Simulation summary

Task: estimate the DFT-PBEsol result for Ca2CN2F2 in P-3m1.
Answer: elastic stiffness constant C33 154.2 GPa, elastic stiffness constant C44 10.07 GPa, Poisson's ratio (Hill) 0.379, isotropic aggregate VP 6.339 km s⁻¹, transverse acoustic velocity vT in polycrystalline form 2.797 km s⁻¹ and ΘD (elastic) 390.1 K

Task: estimate the DFT-PBEsol result for CsTbS2 in P6_3/mmc.
Answer: enthalpy of formation -1.88 eV atom⁻¹

Q: What does DFT (LDA) give for InBPSb in R3m?
A: The calculated band gap is 0.41 eV.

Task: estimate the MACE-MPA-0 (machine-learned potential) result for Y2MnRu3Si4 in C222.
Answer: enthalpy of formation -0.84 eV atom⁻¹